DFT results

Within r²SCAN, LuScCd in No. 194 is found to have a volume per atom of 24.3 Å³/atom. Within r²SCAN, Sc5N3S3 in No. 8 is found to have a net spin moment of 0.00 μB per atom.